Calculations on H2O adsorbed on a full inhibitor layer of (diethylamino)trimethylsilane (bound by SiMe3(NEt2) + H* → SiC3H9* + C4H11N; 2.5 per nm²) on amorphous HfO₂ surface with an OH density of 6.7 nm⁻² (at a gas pressure of 10 Pa, in a 1.19 nm² simulation cell) with transition-state theory on optB88-vdW//r2SCAN+rVV10 (remark: r2SCAN+rVV10 missed its lab check on layers' densities and losses; one patch of a glass that a learned potential made) yield a log10 of the equilibrium fractional coverage of the molecular (non-dissociated) precursor state at 250 °C, ignoring its reactions of -4.3.

With transition-state theory on optB88-vdW//r2SCAN+rVV10, we obtain for tetrakis(dimethylamido)hafnium adsorbed on a full inhibitor layer of dichlorodimethylsilane (bound by SiMe2Cl2 + H* → SiC2H6Cl* + HCl; 2.8 per nm²) on amorphous SiO₂ surface with an OH density of 4.1 nm⁻² (at a gas pressure of 10 Pa, in a 1.45 nm² simulation cell) (remark: not checked against measurements; one patch of a glass that a learned potential made; the slab has a lower form; with estimated vibrations) a log10 of the equilibrium fractional coverage of the molecular (non-dissociated) precursor state at 250 °C, ignoring its reactions of -7.2.

Calculations on tricarbonyl(2,3-dimethylbutadiene)ruthenium adsorbed on a full inhibitor layer of trimethoxy(propyl)silane (bound by Si(nPr)(OMe)3 → SiC5H13O2* + CH3O*; 1.7 per nm²) on clean TiN(100) (at a gas pressure of 10 Pa, in a 1.78 nm² simulation cell) with transition-state theory on r2SCAN+rVV10 (remark: not checked against measurements; its electronic state is in doubt; with estimated vibrations) yield a log10 of the equilibrium fractional coverage of the molecular (non-dissociated) precursor state at 250 °C, ignoring its reactions of -9.8.

With transition-state theory on HSE06-D3(BJ)//r2SCAN+rVV10, we obtain for bis(ethylcyclopentadienyl)ruthenium adsorbed on a full inhibitor layer of (dimethylamino)trimethylsilane (bound by SiMe3(NMe2) + H* → SiC3H9* + C2H7N; 2.0 per nm²) on β-Si3N4(0001) with 6.0 OH and 6.0 NH per nm² (1.50 nm² cell, gas at 10 Pa) (remark: not checked against measurements; the slab has a lower form; with estimated vibrations) a log10 of the equilibrium fractional coverage of the molecular (non-dissociated) precursor state at 250 °C, ignoring its reactions of -8.5.

With transition-state theory on rev-vdW-DF2//r2SCAN+rVV10, we obtain for isopropoxodimethylaluminium adsorbed on a full inhibitor layer of bis(dimethylamino)dimethylsilane (bound by SiMe2(NMe2)2 → SiC4H12N* + C2H6N*; 1.3 per nm²) on clean (110) facet of W (at a gas pressure of 10 Pa, in a 1.48 nm² simulation cell) (remark: not checked against measurements; with estimated vibrations) a log10 of the equilibrium fractional coverage of the molecular (non-dissociated) precursor state at 250 °C, ignoring its reactions of -9.5.

Calculations on tetrakis(dimethylamido)hafnium adsorbed on a full inhibitor layer of hexanethiol (bound by HexSH → C6H13S* + ½ H2; 5.7 per nm²), less one molecule per cell, on clean (0001) facet of Ru (at a gas pressure of 10 Pa, in a 1.57 nm² simulation cell) with transition-state theory on optB88-vdW//r2SCAN+rVV10 (remark: not checked against measurements; with estimated vibrations) yield a log10 of the equilibrium fractional coverage of the molecular (non-dissociated) precursor state at 250 °C, ignoring its reactions of -6.8.

With transition-state theory on rev-vdW-DF2//r2SCAN+rVV10, we obtain for bis(tert-butylimido)bis(dimethylamido)molybdenum adsorbed on a full inhibitor layer of ethanol (bound by EtOH + OH* → C2H5O* + H2O; 5.4 per nm²) on amorphous Al₂O₃ surface with an OH density of 7.2 nm⁻² (at a gas pressure of 10 Pa, in a 1.11 nm² simulation cell) (remark: not checked against measurements; crowded by its periodic images; one patch of a glass that a learned potential made; the slab has a lower form; with estimated vibrations) a log10 of the equilibrium fractional coverage of the molecular (non-dissociated) precursor state at 250 °C, ignoring its reactions of -9.2.

With transition-state theory on rev-vdW-DF2//r2SCAN+rVV10, we obtain for MoO2Cl2 adsorbed on a full inhibitor layer of acetic acid (bound by AcOH → C2H3O2* + ½ H2; 6.7 per nm²) on clean (111) facet of Cu (at a gas pressure of 10 Pa, in a 1.48 nm² simulation cell) (remark: not checked against measurements; with estimated vibrations) a log10 of the equilibrium fractional coverage of the molecular (non-dissociated) precursor state at 400 °C, ignoring its reactions of -10.1.

With transition-state theory on r2SCAN+rVV10, we obtain for bis(ethylbenzene)molybdenum adsorbed on a full inhibitor layer of 3-hexyne (bound by hexyne → C6H9* + ½ H2; 3.3 per nm²), less one molecule per cell, on clean (110) facet of Mo (at a gas pressure of 10 Pa, in a 1.54 nm² simulation cell) (remark: not checked against measurements; a structure isn't fully relaxed; with estimated vibrations) a log10 of the equilibrium fractional coverage of the molecular (non-dissociated) precursor state at 250 °C, ignoring its reactions of -7.3.